Computed values

N2 adsorbed on W(110); detailed balance with unit sticking on RPBE//rev-vdW-DF2 (remark: the same calculation in rev-vdW-DF2 missed its lab check on binding energies); common logarithm of the desorption rate coefficient k_des in s⁻¹ at 200 °C 6.9; common logarithm of the desorption rate coefficient k_des in s⁻¹ at 300 °C 8.5; common logarithm of the desorption rate coefficient k_des in s⁻¹ at 400 °C 9.7
Al(acac)(CH3)2 adsorbed on Ru(0001), acac: acetylacetonate; detailed balance with unit sticking on optB88-vdW//rev-vdW-DF2 (remark: the same calculation in rev-vdW-DF2 missed its lab check on binding energies; a pose with a barely broken bond is lower; some starts fell apart, so it may be short-lived); common logarithm of the desorption rate coefficient k_des in s⁻¹ at 200 °C -2.4; common logarithm of the desorption rate coefficient k_des in s⁻¹ at 300 °C 1.7; common logarithm of the desorption rate coefficient k_des in s⁻¹ at 400 °C 4.6
MoF6 on the Mo/Si-terminated (110) surface of tetragonal MoSi2; detailed balance with unit sticking on RPBE//rev-vdW-DF2 (remark: the same calculation in rev-vdW-DF2 missed its lab check on binding energies); common logarithm of the desorption rate coefficient k_des in s⁻¹ at 200 °C 3.9; common logarithm of the desorption rate coefficient k_des in s⁻¹ at 300 °C 5.8; common logarithm of the desorption rate coefficient k_des in s⁻¹ at 400 °C 7.1
Al(CH3CH(CH2)CH3)Cl2 adsorbed on Al-terminated Al3Ta(110); detailed balance with unit sticking on r2SCAN+rVV10//rev-vdW-DF2 (remark: the same calculation in rev-vdW-DF2 missed its lab check on binding energies); common logarithm of the desorption rate coefficient k_des in s⁻¹ at 200 °C -5.4; common logarithm of the desorption rate coefficient k_des in s⁻¹ at 300 °C -1.3; common logarithm of the desorption rate coefficient k_des in s⁻¹ at 400 °C 1.5
Ir(EtCp)(CO)2 adsorbed on Ir(111); detailed balance with unit sticking on r2SCAN+rVV10//rev-vdW-DF2 (remark: the same calculation in rev-vdW-DF2 missed its lab check on binding energies); common logarithm of the desorption rate coefficient k_des in s⁻¹ at 200 °C -25.5; common logarithm of the desorption rate coefficient k_des in s⁻¹ at 300 °C -17.7; common logarithm of the desorption rate coefficient k_des in s⁻¹ at 400 °C -12.2
Mo(CO)6/β-Mo2N(001) (mixed Mo/N termination); detailed balance with unit sticking on r2SCAN+rVV10//rev-vdW-DF2 (remark: the same calculation in rev-vdW-DF2 missed its lab check on binding energies); common logarithm of the desorption rate coefficient k_des in s⁻¹ at 200 °C -24.2; common logarithm of the desorption rate coefficient k_des in s⁻¹ at 300 °C -16.5; common logarithm of the desorption rate coefficient k_des in s⁻¹ at 400 °C -11.2
BH2F(ads) on Rh(211); detailed balance with unit sticking on optB88-vdW//rev-vdW-DF2 (remark: the same calculation in rev-vdW-DF2 missed its lab check on binding energies; some starts fell apart, so it may be short-lived); common logarithm of the desorption rate coefficient k_des in s⁻¹ at 200 °C -4.5; common logarithm of the desorption rate coefficient k_des in s⁻¹ at 300 °C -0.9; common logarithm of the desorption rate coefficient k_des in s⁻¹ at 400 °C 1.6
CH2NH on δ-Ni2Si(100), Ni-terminated, in the b < a < c axis setting; detailed balance with unit sticking on optB88-vdW//rev-vdW-DF2 (remark: the same calculation in rev-vdW-DF2 missed its lab check on binding energies); common logarithm of the desorption rate coefficient k_des in s⁻¹ at 200 °C 2.7; common logarithm of the desorption rate coefficient k_des in s⁻¹ at 300 °C 5.2; common logarithm of the desorption rate coefficient k_des in s⁻¹ at 400 °C 7.0